{"compound": "Li3Cu4NbO8", "space_group": "C2/m", "method": "GGA-PBEsol", "magnetic moment per atom [μB per atom]": 0.1}
{"compound": "Na5CoSO2", "space_group": "P4/mmm", "system": "-1% biaxial strain in the (001) plane", "method": "PBE0", "magnetic moment per atom [μB per atom]": 0.2}
{"compound": "Cs2GdAgCl6", "space_group": "Fm-3m, No. 225", "method": "PBE+U", "magnetic moment per atom [μB per atom]": 0.7}
{"compound": "EuPdNiAs2", "space_group": "P4/nmm", "system": "on the lattice of EuPdPtAs2", "method": "WC", "magnetic moment per atom [μB per atom]": 1.4}
{"compound": "FePt2Ni", "space_group": "Cmmm, No. 65", "system": "ε_biax = +2% in the (001) plane, all other strains zero", "method": "GGA-PBE", "magnetic moment per atom [μB per atom]": 0.0}
{"compound": "HfFe6Ge6", "space_group": "P6/mmm, No. 191", "method": "TPSS", "magnetic moment per atom [μB per atom]": 0.9}
{"compound": "SrEu", "space_group": "Cmmm, No. 65", "method": "PBEsol+U", "magnetic moment per atom [μB per atom]": 0.0}
{"compound": "Ca2CuFe2O5", "space_group": "Cmmm, No. 65", "method": "PBE+U", "magnetic moment per atom [μB per atom]": 0.0}